Simulation summary

crystal; space group; case; functional; remark; ΔHf [eV/atom]
titanium nickel palladium silicide (Ti₅NiPd₂Si₈); Pm, #6; -; WC; doubtful: it includes the strain energy of another functional's geometry; -0.60
indium gallium aluminum arsenide (InGa₂Al₂As₅); R3m, #160; -; PBEsol+D3(BJ); doubtful: it includes the strain energy of another functional's geometry; -0.28
molybdenum arsenide (Mo₅As₄); I4/m, #87; -; PET-OMat-S (machine-learned potential); -; -0.25
S₃Se₃TiZr₂; R3, #146; isolated sheet, 1 layer; PET-OMAD-S+D3(BJ) (machine-learned potential); -; -1.25